At the r²SCAN level, B on Si's site with added H near the interface of SiO2 on Si(001) (3.7 Å into the Si from interface 1) (remark: one site in one model; shallow levels aren't counted) shows a thermodynamically stable charge state across the entire band gap of Si of 0.00 e.